Calculated properties

* monolayer Cl-terminated Ge(111) (one Cl per top Ge atom) after uptake of a further 6.4 Cl atoms per nm², surface unit cell of 1.25 nm²: RPBE//r2SCAN+rVV10 (remark: a rebuilt layer, which a real surface needn't reach; r2SCAN+rVV10 missed its lab check on level shifts) vacuum-level shift ΔE_vac from the unmodified surface, with the slab-interior potential as reference -0.02 eV
* Cl-substituted H/4H-SiC(000-1) (one H atop each outermost C, 1.0 H per nm² replaced), surface unit cell of 0.98 nm²: RPBE//r2SCAN+rVV10 (remark: on the hexagonally stacked one of this polytype's two terraces; r2SCAN+rVV10 missed its lab check on level shifts) vacuum-level shift ΔE_vac from the unmodified surface, with the slab-interior potential as reference 0.45 eV
* initially bare GaN(10-10), after replacing 2 N by 3 O at 6.1 places per nm², surface unit cell of 0.99 nm²: HSE06//r2SCAN+rVV10 vacuum-level shift ΔE_vac from the unmodified surface, with the slab-interior potential as reference 2.22 eV
* H-adsorbed β-Si3N4(0001) (rearranged, initially bare, 4.0 atoms/nm²), surface unit cell of 1.50 nm²: HSE06//r2SCAN+rVV10 vacuum-level shift ΔE_vac from the unmodified surface, with the slab-interior potential as reference -1.00 eV
* Si(100)-(2×1):H (one H on each dimer atom) after adsorbing 2.5 HF per nm², surface unit cell of 1.18 nm²: RPBE//r2SCAN+rVV10 (remark: a rebuilt layer, which a real surface needn't reach; r2SCAN+rVV10 missed its lab check on level shifts) vacuum-level shift ΔE_vac from the unmodified surface, with the slab-interior potential as reference 0.37 eV
* initially bare diamond(100), with symmetric dimers (2×1), after adsorbing 1.0 HF per nm², 1.01 nm² cell: r2SCAN+rVV10 (remark: r2SCAN+rVV10's magnetism here may be an artefact; this method missed its lab check on level shifts) vacuum-level shift ΔE_vac from the unmodified surface, with the slab-interior potential as reference -0.05 eV
* (0001) surface of AlN with an F : top-Al ratio of 3 : 4, loaded with 4.0 HF/nm², surface unit cell of 1.00 nm²: RPBE//r2SCAN+rVV10 (remark: a rebuilt layer, which a real surface needn't reach; the polar slab has an unscreened field) vacuum-level shift ΔE_vac from the unmodified surface, with the slab-interior potential as reference 0.50 eV
* initially bare α-Al2O3(0001), after replacing 7.3 O per nm² by S, surface unit cell of 1.37 nm²: r2SCAN+rVV10 (remark: a rebuilt layer, which a real surface needn't reach) vacuum-level shift ΔE_vac from the unmodified surface, with the slab-interior potential as reference 1.65 eV
* a rearranged form of amorphous SiO2 with free OH, after adsorbing 0.7 HF per nm², 1.45 nm² cell: HSE06//r2SCAN+rVV10 (remark: a rebuilt layer, which a real surface needn't reach; one patch of a glass that a learned potential made) vacuum-level shift ΔE_vac from the unmodified surface, with the slab-interior potential as reference 0.09 eV
* initially bare tetragonal SrTiO3(001), TiO2-ended, after replacing 9.9 O per nm² by S, surface unit cell of 1.21 nm²: RPBE//r2SCAN+rVV10 (remark: a rebuilt layer, which a real surface needn't reach) vacuum-level shift ΔE_vac from the unmodified surface, with the slab-interior potential as reference 0.94 eV
* restructured bare (001) surface of monoclinic ZrO2 following uptake of 2.8 HBr per nm², surface unit cell of 1.07 nm²: HSE06//r2SCAN+rVV10 (remark: a rebuilt layer, which a real surface needn't reach) vacuum-level shift ΔE_vac from the unmodified surface, with the slab-interior potential as reference 0.10 eV